First-principles data

crystal	space group	system	method	atomic volume [Å³ per atom]
Mo2VReS8	Pmm2	+3% biaxial strain in the (010) plane	LDA	17.1